Formula  System  Method  Remark  Result
gas-phase reaction between Si(CH3)4 and CF3 yielding Si(CH2)(CH3)3 and CHF3 by abstraction  -  r²SCAN-D4//ωB97X-D3(BJ)  -  heat of reaction ΔH at 298 K -14.7 kJ mol⁻¹
gas-phase oxidative addition RhCp + Cl2 → RhCpCl2  -  CCSD(T)//ωB97X-D3(BJ)  the same calculation in ωB97M-V missed its lab check on transition metals' reaction enthalpies  heat of reaction ΔH at 298 K -459.9 kJ mol⁻¹
vapor-phase reaction of SiH3N(CH3)2 with In(CH3)3 to form SiH2(CH3)(N(CH3)2) and InH(CH3)2  -  PW6B95-D3(BJ)//ωB97X-D3(BJ)  not checked against measurements  heat of reaction ΔH at 298 K -26.3 kJ mol⁻¹
the gas-phase silylation HfCl4 + Si2Cl6 → Hf(SiCl3)Cl3 + SiCl4  -  PW6B95-D3(BJ)//ωB97X-D3(BJ)  not checked against measurements; an atom bridges the metal and another atom in the product  heat of reaction ΔH at 298 K 98.3 kJ mol⁻¹
PtCl2(CO)2 + Al(N(CH3)2)3 → Pt(N(CH3)2)Cl(CO)2 + Al(N(CH3)2)2Cl (ligand exchange, gas phase)  -  r²SCAN-D4//ωB97X-D3(BJ)  not checked against measurements  heat of reaction ΔH at 298 K -3.4 kJ mol⁻¹
gas-phase reaction Hf(CH3)2Cp2 + SiCl(OSiH3)3 → Hf(CH3)2CpCl + Si(OSiH3)3(cyclo[CHCHCHCHCH])  second reactant: a molecular model of a chloride; surface modeled: silica  PBE0-D3(BJ)//ωB97X-D3(BJ)  not checked against measurements  heat of reaction ΔH at 298 K 48.6 kJ mol⁻¹
the gas-phase ligand exchange ScH2Br + AlH3 → ScH3 + AlH2Br  -  r²SCAN-D4//ωB97X-D3(BJ)  not checked against measurements  heat of reaction ΔH at 298 K 72.9 kJ mol⁻¹
the gas-phase oxidative addition Ru(CO)3 + HF → RuHF(CO)3  -  ωB97M-V//ωB97X-D3(BJ)  this method missed its lab check on transition metals' reaction enthalpies  heat of reaction ΔH at 298 K -152.6 kJ mol⁻¹; ΔG of reaction at 100 °C and 1 bar -99.3 kJ mol⁻¹; ΔG of reaction at 200 °C and 1 bar -84.7 kJ mol⁻¹; ΔG of reaction at 300 °C and 1 bar -70.2 kJ mol⁻¹; ΔG of reaction at 400 °C and 1 bar -55.7 kJ mol⁻¹
the gas-phase ligand exchange VCl4 + SiH2Cl2 → VHCl3 + SiHCl3  -  CCSD(T)//ωB97X-D3(BJ)  not checked against measurements  heat of reaction ΔH at 298 K 39.3 kJ mol⁻¹
formation of PtH(CH2CHCH2)2Cl from Pt(CH2CHCH2)2 and HCl by gas-phase oxidative addition  -  PW6B95-D3(BJ)//ωB97X-D3(BJ)  the same calculation in ωB97M-V missed its lab check on transition metals' reaction enthalpies; a species has a lower, rearranged form  heat of reaction ΔH at 298 K 21.0 kJ mol⁻¹
gas-phase reaction Mo(N(CH3)2)4 + cyclo[OSiH2OSiH2] → Mo(OSiH2OSiH2N(CH3)2)(N(CH3)2)3  second reactant: a molecular model of a siloxane ring of two Si; surface modeled: silica  PBE0-D3(BJ)//ωB97X-D3(BJ)  not checked against measurements  heat of reaction ΔH at 298 K -130.4 kJ mol⁻¹
gas-phase insertion Ni(tmeda)Cl2 + SiF2 → Ni(SiClF2)(tmeda)Cl  tmeda: tetramethylethylenediamine  PW6B95-D3(BJ)//ωB97X-D3(BJ)  the same calculation in ωB97M-V missed its lab check on transition metals' reaction enthalpies  heat of reaction ΔH at 298 K -134.5 kJ mol⁻¹
gas-phase ligand exchange Cu(P(CH3)3)(acac) + AlCl3 → Cu(P(CH3)3)Cl + Al(acac)Cl2  acac: acetylacetonate  PBE0-D3(BJ)//ωB97X-D3(BJ)  not checked against measurements  heat of reaction ΔH at 298 K -183.8 kJ mol⁻¹
protonolysis reaction Rh(CH3O)2Cl(g) + CH3OH(g) → Rh(CH3O)3(g) + HCl(g)  -  PBE0-D3(BJ)//ωB97X-D3(BJ)  the same calculation in ωB97M-V missed its lab check on transition metals' reaction enthalpies  heat of reaction ΔH at 298 K 56.4 kJ mol⁻¹
gas-phase oxidative addition WCp2 + PH3 → WH(PH2)Cp2  -  r²SCAN-D4//ωB97X-D3(BJ)  the same calculation in ωB97M-V missed its lab check on transition metals' reaction enthalpies; strong spin-orbit coupling is left out  heat of reaction ΔH at 298 K -165.7 kJ mol⁻¹
protonolysis reaction IrF6(g) + H2O2(g) → Ir(OOH)F5(g) + HF(g)  -  PW6B95-D3(BJ)//ωB97X-D3(BJ)  the same calculation in ωB97M-V missed its lab check on transition metals' reaction enthalpies; spin-contaminated; strong spin-orbit coupling is left out  heat of reaction ΔH at 298 K -88.7 kJ mol⁻¹
protonolysis reaction Nb(CH3O)3F2(g) + CH3OH(g) → Nb(CH3O)4F(g) + HF(g)  -  PBE0-D3(BJ)//ωB97X-D3(BJ)  the same calculation in ωB97M-V missed its lab check on transition metals' reaction enthalpies  heat of reaction ΔH at 298 K 26.5 kJ mol⁻¹
gas-phase ligand exchange (hfac)Ir(CO)2 + N2H4 → Ir(NH2NH)(CO)2 + hfacH  Hhfac: hexafluoroacetylacetone (enol), hfac: hexafluoroacetylacetonate  PBE0-D3(BJ)//ωB97X-D3(BJ)  the same calculation in ωB97M-V missed its lab check on transition metals' reaction enthalpies  heat of reaction ΔH at 298 K 71.5 kJ mol⁻¹
gas-phase ligand-exchange reaction SiBr(CH3)3 + Al(CH3)3 → Si(CH3)4 + Al(CH3)2Br  -  PBE0-D3(BJ)//ωB97X-D3(BJ)  not checked against measurements  heat of reaction ΔH at 298 K -62.4 kJ mol⁻¹
the gas-phase ligand exchange HfH2I2 + AlH3 → HfH3I + AlH2I  -  CCSD(T)//ωB97X-D3(BJ)  not checked against measurements  heat of reaction ΔH at 298 K 57.4 kJ mol⁻¹
protonolysis reaction Ta(CH3)3Cl2(g) + N2H4(g) → Ta(NH2NH)(CH3)2Cl2(g) + CH4(g)  -  r²SCAN-D4//ωB97X-D3(BJ)  the same calculation in ωB97M-V missed its lab check on transition metals' reaction enthalpies  heat of reaction ΔH at 298 K -159.7 kJ mol⁻¹
vapor-phase conversion of ReF6 to Re(N(CH3)2)F5 by protonolysis with HN(CH3)2 (byproduct HF)  -  ωB97M-V//ωB97X-D3(BJ)  this method missed its lab check on transition metals' reaction enthalpies; strong spin-orbit coupling is left out  heat of reaction ΔH at 298 K -77.7 kJ mol⁻¹; ΔG of reaction at 100 °C and 1 bar -72.3 kJ mol⁻¹; ΔG of reaction at 200 °C and 1 bar -70.3 kJ mol⁻¹; ΔG of reaction at 300 °C and 1 bar -68.3 kJ mol⁻¹; ΔG of reaction at 400 °C and 1 bar -66.4 kJ mol⁻¹
protonolysis reaction MoOCl4(g) + HBr(g) → MoOBrCl3(g) + HCl(g)  -  PBE0-D3(BJ)//ωB97X-D3(BJ)  the same calculation in ωB97M-V missed its lab check on transition metals' reaction enthalpies  heat of reaction ΔH at 298 K -5.4 kJ mol⁻¹
formation of RhH(CH2CHCH2)Br(CO) from Rh(CH2CHCH2)(CO) and HBr by gas-phase oxidative addition  -  PBE0-D3(BJ)//ωB97X-D3(BJ)  the same calculation in ωB97M-V missed its lab check on transition metals' reaction enthalpies  heat of reaction ΔH at 298 K -127.2 kJ mol⁻¹